PBEsol run on Si(001)-(2×1) surface terminated with hydrogen except at the reaction site, band of the Si-Si stretch of SiH3 bonded to Si (mixed with the motion of the slab's own bonds; 2 modes per cell) at the reacting site after the step Si2H6(g) → SiH3* + SiH3* (at the two atoms of one dimer (bare Si and bare Si)), simulation cell of 2.4 nm² (remark: the product may have lower forms) finished: average bond length for the stretching mode = 2.338 angstrom
r²SCAN on HSE06 geometries run on low quartz (silicon dioxide), H at an interstitial site neighboring B incorporated on the Si sublattice, charge -1, spin 1/2, about C1 symmetry, nucleus: Si with 4 O at 1.58 to 1.63 Å, 2.37 Å from the atom with the most spin (remark: this charge is never the stable one; the isotropic part lacks core polarization) finished: ²⁹Si isotropic hyperfine coupling constant = 5.53 MHz, axial spin-dipolar term b of the ²⁹Si A-tensor (A∥ = a_iso + 2b) = -0.44 MHz
rev-vdW-DF2//r²SCAN+rVV10 run on SnCl4 adsorbed on the fluorinated m-HfO2(-111) surface with a surface F density of 18.3 nm⁻², molecularly adsorbed at 0.76 per nm² (remark: not checked against measurements; the surface is metastable, as it has a lower form) finished: energy of adsorption, negative when adsorption is favorable = -0.40 eV
r2SCAN run on Mo_i in amorphous Al2O3, charge state q = +3, arithmetic mean over cells (remark: not checked against measurements; a learned potential made the glass; a lower path may be missing) finished: migration barrier over 10 Å from the lowest-energy site = 4.84 eV
r²SCAN+rVV10 run on bare, unpassivated (110) RuAl, surface Al atom (bonded to 6 Ru and 4 Al, and to Mg of the adsorbate; 0.1 Å below the adsorbate-free surface's top heavy atom) beside reacted MgCp2 (split into C5H5Mg (on Al and Ru) and C5H5 (on Ru)), areal coverage of 1.00 per square nanometer (remark: other products may be lower) finished: d_min(Al–Ru) = 2.54 angstrom, maximum Al–Ru bond length = 2.59 angstrom, lower end of the Al–Al bond-length range = 2.92 angstrom, largest bond length d(Al–Al) = 2.98 angstrom, r(Al_surf–Mg_ads) = 2.96 angstrom
HSE06 run on FeSi-type ruthenium monosilicide (P2_13), Ni at an interstitial site (remark: an unsure finite-size correction; a lower state may be missing; spin-orbit coupling matters here, and is left out; less sure for a partly filled d or f shell; a charge may not be stable; this method missed its lab check) finished: (0/-) level relative to the valence band maximum = 0.46 eV, (0/-) level's depth below the conduction band minimum = 0.29 eV, (-/2-) level relative to the valence band maximum = 0.56 eV, (-/2-) level's depth below the conduction band minimum = 0.19 eV
HSE06 on r²SCAN+rVV10 geometries run on the 180° domain wall on (10-10) in wurtzite Al0.870La0.130N, the zigzag inversion boundary IDB*, one random arrangement of 216 sites (remark: not checked against measurements; the walls aren't all flat) finished: γDW = 181 mJ/m², mean areal energy barrier for flat-wall motion over one step = 558 mJ/m²
LAK on r²SCAN geometries run on amorphous indium gallium zinc oxide with an atomic ratio of In:Ga:Zn = 1:3:2, O atom (bonded to 2 In and 1 Ga at 1.90 to 2.14 Å), pristine, quenched model 2 (remark: such values missed their lab check; a learned potential made the glass) finished: ¹⁷O QCC (C_Q) = 5.46 MHz
r²SCAN+rVV10 run on bare Mo(110), reaction MoCl5 → MoCl4* + Cl* at a full inhibitor layer of acetylacetone (enol) (bound by Hacac → C5H7O2* + ½ H2; 3.3 per nm²), less one molecule per cell,, 1.54 nm² cell (remark: not checked against measurements; an unconfirmed saddle) finished: ETS relative to the separated reactants = -3.26 eV, surface reaction barrier starting from the adsorbed state = 0.50 eV
r²SCAN+rVV10 run on borophosphosilicate glass (Si28B6P4O75, B:P:Si = 3:2:14), reaction P=O + NH3 → P(NH2)-OH of one molecule with one P=O bond, at one 1.45 Å bond picked as typical, with the attacked P bonded to O at 1.45, O at 1.56, O at 1.57 and O at 1.58 Å, and the double bond's O to 1 P, before the molecule comes (remark: the glass is a bond-switching model) finished: Bader atomic charge Q of the attacked phosphorus centre = 3.77 e, QTAIM charge of the double-bond oxygen atom = -1.46 e
r2SCAN run on iridium (310) (Fm-3m), 15.8 Å slab, with a stepped cut in a cell of 7.19 × 7.19 Å at 115°, for the Ir atom 0.98 Å below the outermost atom finished: QTAIM atomic charge = -0.09 e, nearest-neighbour Ir-Ir distance = 2.659 angstrom
r²SCAN+rVV10 run on Ge(111), with one H on each top Ge atom, etch step (*Ge)3GeH + H2(g) → (*Ge)2GeH2 + *GeH (H2 breaking the Ge-Ge back bond), 1.25 nm² cell (remark: its k-points omit Γ, so the gap may be too wide) finished: highest occupied level of the slab relative to the vacuum level before reaction = -4.69 eV, lowest unoccupied level of the slab relative to the vacuum level before reaction = -3.21 eV
LDA run on wurtzite AlN containing 8.33 at.% boron relative to total cations, (0001) growth plane, -1% biaxial strain, disorder represented by a single quasi-random Al44B4N48 supercell (remark: not checked against measurements) finished: low-frequency dielectric constant for E ⊥ c, clamped cell = 8.18, κ33 (static, fixed strain) = 9.72
rev-vdW-DF2//r²SCAN+rVV10 run on clean Ru(0001) surface, reaction HfCl4 → HfCl3* + Cl* at a full inhibitor layer of 1,2,4-triazole (bound by triazole → C2H3N3*; 3.8 per nm²), less one molecule per cell,, supercell area of 1.57 nm² (remark: not checked against measurements; an unconfirmed saddle; the inhibitors move aside, over an unknown barrier) finished: ETS relative to the separated reactants = -2.61 eV, increase in TS energy caused by the inhibitor, relative to the uninhibited surface, each at its best site = -0.28 eV
LAK on r²SCAN geometries run on amorphous In-Ga-Zn oxide (In:Ga:Zn = 2:3:1), In atom (bonded to 5 O and 1 H; to 6 O without the defect; 2.19 Å from the defect) at an O vacancy holding one H (charge +1; as H on metal; the missing O was bonded to 1 In and 2 Ga; nearest metals Ga at 1.8 Å, In at 2.2 Å, Ga at 2.9 Å, Ga at 3.4 Å and Ga at 3.6 Å) (remark: such values missed their lab check, which had only other elements; a learned potential made the glass; includes a lasting rearrangement of the glass; the sign means little, as η is near 1) finished: indium-115 quadrupolar coupling C_Q = -155 MHz
HSE06 run on O vacancy–H complex near the amorphous Al2O3/bixbyite In2O3(001) interface, 5.2 angstroms inside the Al2O3 (amorphous) from interface 1 (remark: one site in one model; the passivant doesn't stay bonded at the defect; this method missed its lab check) finished: isotropic part of the 1H hyperfine tensor at the atom with the largest spin, charge state +2 = 1195.5 MHz
PBE0-D3(BJ) run on gaseous Al(CH3)3 finished: permanent electric dipole moment = 0.00 D, HOMO energy = -7.54 eV, calculated HOMO-LUMO gap = 7.11 eV, zero-point energy (ZPE) = 277.1 kJ mol⁻¹, standard molar entropy S°_m(298 K) = 362 J/(mol K)
RPBE//rev-vdW-DF2 run on Ni(CH2CHCH2) adsorbate on the Al/Ni-terminated NiAl(110) facet (remark: the same calculation in rev-vdW-DF2 missed its lab check) finished: E_form (ref. Ni(s), CH4(g), H2(g)) = 3.72 eV
scalar-relativistic r²SCAN run on free pair of neutral zinc and gold atoms, lowest electronic state found, relative to the separated-atom limit (remark: not checked against measurements) finished: interaction energy at a separation of 0.35 Å = 8248.3 eV, interaction energy at a separation of 0.4 Å = 5627.5 eV, interaction energy at a separation of 0.45 Å = 3971.0 eV, interaction energy at a separation of 0.5 Å = 2855.0 eV, interaction energy at a separation of 0.6 Å = 1499.6 eV, interaction energy at a separation of 0.7 Å = 827.1 eV
r²SCAN-D4//ωB97X-D3(BJ) run on the gas-phase dissociative electron attachment e⁻ + IrMeF3 → IrF3⁻ + CH3 (remark: not checked against measurements; a ground state's spin is unsure) finished: thermochemical threshold Eth(0 K) = -0.47 eV
r2SCAN run on β-gallia (C2/m), Ga vacancy defect, Ga site type: 4 × O at mean 1.84 Å, spin polarization 1 μB at q = 0 and 2 μB at q = -1, metastable minimum used for q = 0 (remark: one charge is never the lowest (negative U); may be a broken-symmetry spin state; from an extrapolated curve; such barriers missed their lab check, and real ones can be far lower) finished: Marcus barrier for electron capture in charge state 0 = 0.86 eV
r²SCAN on r²SCAN+rVV10 geometries run on amorphous Al2O3 with 7.2 OH per nm², Si atom (bonded to 2 F, and to O of the surface) of intact adsorbed SiF2, coverage 0.90 per nm² (remark: one small patch, and a learned potential made the glass; the surface is metastable, as it has a lower form; a bond of the surface opens) finished: Bader effective charge of silicon in the ground state = 1.74 e, final-state Bader charge of Si, including the core-hole charge = 2.18 e, ΔN_Bader of the adsorbate (core-hole state minus ground state, overestimates charge transfer) = 0.28
optB88-vdW//r²SCAN+rVV10 run on NH2/NH-terminated amorphous Si3N4 (4.3 NH2/nm², 4.3 NH/nm²), reaction [C4H11O3Si]* + Ru(tmm)(CO)3 → [C4H11O3Si]Ru(tmm)(CO)2* + CO (Ru(tmm)(CO)3 = tricarbonyl(trimethylenemethane)ruthenium) at a full inhibitor layer of butyltrihydroxysilane (bound by Si(nBu)(OH)3 + NH2* → SiC4H11O3* + NH3; 3.4 per nm²), less one molecule per cell,, supercell area of 1.16 nm² (remark: not checked against measurements; its edge-sharing tetrahedra may be unusually reactive; one patch of a glass that a learned potential made; the reference layer relaxed to a lower form; the slab has a lower form) finished: ETS relative to the separated reactants = 0.85 eV, surface reaction barrier starting from the adsorbed state = 1.80 eV, ΔEr for forming the adsorbed products from the non-interacting reactants = 0.64 eV, reaction energy from the separated reactants to the separated products = 0.66 eV
B2GP-PLYP-D3(BJ)//ωB97X-D3(BJ) run on gas-phase DEA reaction TiOF2 + e⁻ → TiF2⁻ + O (remark: not checked against measurements) finished: thermochemical threshold Eth(0 K) = 5.95 eV